Calculations on the reaction [C4H9S]* + Ta(NMe2)5 → NMe2* + [C4H9S]Ta(NMe2)4 (Ta(NMe2)5 = pentakis(dimethylamido)tantalum) at a full inhibitor layer of butanethiol (bound by BuSH → C4H9S* + ½ H2; 6.1 per nm²) on clean copper (111) surface (surface cell area 1.48 nm², p = 10 Pa) with transition-state theory on rev-vdW-DF2//r2SCAN+rVV10 (remark: not checked against measurements; a surface atom is drawn up, over an unknown barrier; an inhibitor lifts off the surface, over an unknown barrier; from a constrained structure, not a true saddle; includes a rearrangement of the surface; the top may be a constrained point on the way into the layer; with estimated vibrations) yield an Arrhenius activation energy of the reaction from the adsorbed state at 250 °C of 2.83 eV, a decadic logarithm of the rate coefficient in s⁻¹ for reaction out of the adsorbed state at 250 °C of -13.2 and a log10 of the reaction probability per impingement at T = 250 °C of -29.4.
With scalar-relativistic ωB97M-V, we obtain for a neutral C atom interacting with a neutral N atom in vacuum (state: lowest found, energy reference: free atoms) (remark: not checked against measurements) an interaction energy at a separation of 0.25 Å of 661.0 eV, an interaction energy at a separation of 0.3 Å of 444.7 eV, an interaction energy at a separation of 0.35 Å of 315.1 eV, an interaction energy at a separation of 0.4 Å of 232.9 eV, an interaction energy at a separation of 0.45 Å of 175.4 eV and an interaction energy at a separation of 0.5 Å of 130.2 eV.
Calculations on an O atom (bonded to 2 Ga and 1 Zn at 1.82 to 2.00 Å) in amorphous oxide with a metal composition of In:Ga:Zn = 1:4:1 (undefected host, quenched structure no. 1) with LAK on r2SCAN geometries (remark: such values missed their lab check; a learned potential made the glass) yield a ¹⁷O quadrupolar coupling constant C_Q of 4.73 MHz.
With DD-PBE0, we obtain for N on O's site in amorphous In-Ga oxide (In:Ga = 2:1) (mean over sites) (remark: a learned potential made the glass; not checked against measurements, and a related check on crystals missed; the sites that gave a value needn't be typical) a reaction energy for filling the oxygen vacancy with ½N₂ (charge state 0 → -1, Fermi level at the CBM, negative if favorable) of 0.21 eV and a reaction energy for filling the oxygen vacancy with ½N₂ (charge state +2 → -1, Fermi level at the CBM, negative if favorable) of 0.08 eV.
With HSE06 on r2SCAN+rVV10 geometries, we obtain for wurtzite InN, 180° domain wall, (112̄0) wall plane (armchair IDB, -2% biaxial strain in the c-plane) (remark: not checked against measurements) an areal energy density of the domain wall of 262.2 mJ/m² and an energy barrier for domain-wall motion by one step, per unit area of 260.4 mJ/m².
Calculations on the reaction BN(C(CH3)(NCH3))(CH3)* → Me-amd* + B* on Rh(111) (Me-amd: N,N'-dimethylacetamidinate) with RPBE//rev-vdW-DF2 (remark: not checked against measurements) yield a ΔE of reaction with adsorbates at infinite separation of 1.22 eV.
Calculations on the aqueous cleavage of the Si-N bond of Si(NH2)3-N(SiH3)2 (a cluster model of silicon nitride) by OH⁻ (3 further explicit waters, etchant at 1 mol/L, associative path) with r2SCAN-D4/SMD//B3LYP-D4 (remark: this method missed its lab check) yield a G(reactant complex) − G(separated reactants) at 25 °C of 27.7 kJ mol⁻¹, a ΔG of TS1 for Si-O bond formation at 25 °C with respect to the separate reactants of 58.4 kJ mol⁻¹, a free energy of the adduct intermediate relative to the isolated reactants at 25 °C of 32.4 kJ mol⁻¹, a Gibbs free energy of TS2 (Si–N bond cleavage) relative to the separated reactants at 25 °C of 50.8 kJ mol⁻¹ and a ΔG(separated reactants → product complex) at 25 °C of -28.3 kJ mol⁻¹.
Calculations on thermal atomic layer deposition of Ir on Ir(111) using Ir(CH₂CHCH₂)₃ and 1,3-cyclohexadiene (doses: 10 Pa for 2 s then 100 Pa for 10 s, with 5 s purges, chd: 1,3-cyclohexadiene) with a mean-field microkinetic model on r2SCAN+rVV10//rev-vdW-DF2 (worse than guessing on published processes) (remark: this model missed its lab check; the precursor already loosens a ligand as it lands; the model has no sink for the precursor's carbon, so any that stays limits growth; near this end, may be a numerical spike) yield a lower limit of the ALD temperature window (scanned from 50 to 400 °C) of 100 °C.
Calculations on Se on Ge's site in diamond-cubic Ge in Fd-3m (net spin 1 μB at charge +1 and 0 μB at charge 0) with DFT (r2SCAN) (remark: depends on the cell's size; such values missed their lab check) yield a 0 K emission peak width (FWHM) for capture of a CBM electron by the +1 charge state of 0.02 eV and an emission linewidth at 0 K for hole capture by the 0 charge state of 0.03 eV.
Calculations on an F atom (in F3Si; bonded to Si; one of 2 alike) of reacted SiF4 (split into F3Si (on Ru) and F (on Al and Ru)) on bare (110) face of RuAl (adsorbed at an areal density of 1.00/nm²) with r2SCAN ΔSCF on r2SCAN+rVV10 geometries (remark: its lab check passed, but had no case like this; other products may be lower) yield a BE(F 1s) relative to the Fermi edge with single-line experimental calibration of 685.23 eV.
With DFT (r2SCAN), we obtain for interstitial Cr in B-Ta2O5 in C2/c (remark: a lower state may be missing) a number of singly occupied orbitals in the 0 charge state of 0.0, a local magnetic moment on the Cr atom in charge state +5, within its PAW sphere of 1.11 μB, a local magnetic moment on the Cr atom in charge state +4, within its PAW sphere of 1.86 μB, a local magnetic moment on the Cr atom in charge state +3, within its PAW sphere of 2.56 μB, a local magnetic moment on the Cr atom in charge state +2, within its PAW sphere of 2.14 μB and a local magnetic moment on the Cr atom in charge state +1, within its PAW sphere of 1.60 μB.
With DFT (r2SCAN), we obtain for a cadmium-on-silicon substitution in ordered Ge₀.₂₅Si₀.₇₅ in P4̄m2 (ordered alloy, Wyckoff position 2g with 2 Si and 2 Ge neighbors at an average distance of 2.38 Å) (remark: may be far off, from a poor partition) a cadmium Bader net charge at a total defect charge of -1 of 0.07 e and a cadmium Bader net charge at a total defect charge of -2 of 0.06 e.